Simulation summary

According to DFT (r2SCAN), an O atom (bonded to 2 Ga and 1 Zn at 1.88 to 1.97 Å) in low-density a-InGaZnO4 (ρ = 5.53 g/cm³) (defect-free, melt-quenched sample 4) (remark: such values missed their lab check; a learned potential made the glass) has a quadrupole coupling C_Q of ¹⁷O of 5.36 MHz and a field-gradient asymmetry η of 0.80.